DFT results

Crystal  Case  Theory  Remark  Mean energy of the majority-spin V d level in the valence band (above the valence band edge) [eV]  Bottom of the majority-spin V d level in the valence band (above the valence band edge) [eV]  Top of the majority-spin V d level in the valence band (above the valence band edge) [eV]  Filling of the majority-spin V d level in the valence band [%]  Share on V of the majority-spin V d level in the valence band [%]
Ge (Fd-3m) with V on 1.56% of the Ge sites (6.8×10²⁰ cm⁻³)  periodic array of neutral dopants, at the undoped r2SCAN lattice, no spin-orbit coupling, conduction band edge taken at L  LAK on r2SCAN geometries  not checked against measurements  -0.73  -1.16  -0.54  100  53